According to MACE-MPA-0 (machine-learned potential), tetragonal Re2CoAl3 intermetallic (space group P4/mmm, no. 123) has a formation energy of -0.22 eV/atom. At the r²SCAN level, V2Pd8NiRu (space group C2/m) (+0.8% uniaxial strain along [010]) shows a longest distance from Pd to its first shell of neighbours of 2.789 Å and a mean transverse strain of -0.271 %. At the GGA-PBEsol level, orthorhombic ordered In1.5Al0.5PN (space group Pmm2, no. 25) (remark: without LO-TO splitting) shows a highest zone-center phonon frequency of 495 cm-1. At the PET-MAD-S 1.6+D3(BJ) (machine-learned potential) level, MgZnPb2Br8 (space group C2/m) (-4.5% uniaxial strain along [010]) shows a lowest optical phonon at the zone centre (negative if imaginary) of 28.92 cm⁻¹.